DFT results

orthorhombic Au₂InAlSb₄ [P222] by DFT-LDA → density of states within about 0.2 eV of the Fermi energy 0.508 states/eV per atom